TiAu2Al(110) surface [P4/mmm], 8.6 Å film by r²SCAN+rVV10 → theoretical band gap 0.0 eV
pyrochlore Gd2Zr2O7, Cl substitutional on O (Cl_O) (next to 4 Gd), 1 in 28 by r²SCAN → theoretical widest gap near the Fermi level 2.786 eV, theoretical gap between filled and empty levels 0.743 eV